1. amorphous InGaZnO4 (cooled at 270 K/ps), O atom (neighbours Ga at 1.87 Å (which has 4 O), Zn at 2.01 Å (4 O), Zn at 2.08 Å (4 O), In at 2.30 Å (6 O)), defect-free, quenched sample 5: r²SCAN (remark: not checked against measurements; a learned potential made the glass) initial-state O 1s core-level binding energy shift relative to the O average in the defect-free film 0.60 eV